First-principles data

Hf4Co7Ge6 (space group #229), vanadium substituting for Co (6-fold site), x_V = 7.14%; HSE06; density of states N(E) averaged over approximately E_F ± 0.4 eV: 0.300 states/eV per atom
Li3SrNb4O12 (space group Im-3), N substituting for O, 1 in 24; PBEsol; density of states N(E) averaged over approximately E_F ± 0.4 eV: 0.108 states/eV per atom
NiAgCu2Al6 (space group P3m1); r2SCAN; density of states N(E) averaged over approximately E_F ± 0.4 eV: 0.244 states/eV per atom
BaFeNiP2O8 (space group #146); r2SCAN; density of states N(E) averaged over approximately E_F ± 0.4 eV: 0.347 states/eV per atom; near-E_F spin polarization: -100 %; largest local magnetic moment (spin contribution): 3.677 μ_B; mixing enthalpy with respect to R-3 BaFe2P2O8 and R-3 BaNi2P2O8: 30.91 meV per atom
SnGe7 (space group #44), neutral Sn-site vacancy (VSn), 32-atom supercell; LDA; density of states N(E) averaged over approximately E_F ± 0.4 eV: 0.179 states/eV per atom
TiTaMo2Al8 (space group #44), neutral Al-site vacancy (VAl) (next to 8 Al, 2 Mo, 1 Ta and 1 Ti), 36-atom supercell; mBEEF; density of states N(E) averaged over approximately E_F ± 0.4 eV: 0.542 states/eV per atom
WMo5Ir4Pt2 (space group #25), neutral Mo-site vacancy (VMo) (site 3 of 5), 48-atom supercell; r2SCAN; density of states N(E) averaged over approximately E_F ± 0.4 eV: 0.681 states/eV per atom
Sn4S7Te (space group #6), neutral S-on-Sn antisite defect (SSn) (site 1 of 4), 24-atom supercell; r2SCAN+SOC; density of states N(E) averaged over approximately E_F ± 0.4 eV: 0.097 states/eV per atom
Ta7NbC4 (space group #6); LAK; density of states N(E) averaged over approximately E_F ± 0.4 eV: 0.216 states/eV per atom
TaWMo2S8 (space group #6), neutral Mo-site vacancy (VMo) (site 1 of 2), 24-atom supercell; vdW-DF-cx; density of states N(E) averaged over approximately E_F ± 0.4 eV: 0.435 states/eV per atom
WP2 (space group C2/m), Sc substituting for W, 16.7% Sc; r2SCAN (remark: doubtful: the average over energy may be far from the value at the Fermi level itself, and can even change the other way); density of states N(E) averaged over approximately E_F ± 0.4 eV: 0.284 states/eV per atom
Pt4SSe4Te3 (space group #6), neutral Pt-site vacancy (VPt) (site 3 of 4), 24-atom supercell; rev-vdW-DF2; density of states N(E) averaged over approximately E_F ± 0.4 eV: 0.340 states/eV per atom